## Li2SnF6 (P-31m), element: Sn
r2SCAN, harmonic results
root-mean-square displacement of Sn along one axis at 298 K by r2SCAN: 0.072 Å